Computed values

BaSr2CaTe4 (No. 65) was studied in r²SCAN (remark: doubtful), where its conduction-band effective mass equals 0.38 m0.
Na2TiCl6 (No. 164) was studied in r2SCAN+SOC (remark: doubtful), where its conduction-band effective mass equals 2.30 m0.
Zn2HgSbI3 (No. 6) was studied in HSE, where its conduction-band effective mass equals 0.15 m0.
Cs2MgIBr3 (No. 71) was studied in r²SCAN, where its conduction-band effective mass equals 0.40 m0.
Sn2ZrSiO6 (R3) was studied in vdW-DF-cx, where its conduction-band effective mass equals 1.01 m0.
Within DFT-LDA, Mg4Sn3GeSb8 (No. 1) (remark: doubtful: the gap is so narrow that the bands may be inverted) is found to have a conduction-band effective mass of 0.03 m0.
NaScCdH6 (No. 174) was studied in BLYP, where its conduction-band effective mass equals 0.59 m0.
Within HLE17, CsLiZnSe2 (No. 119) is found to have a conduction-band effective mass of 0.28 m0.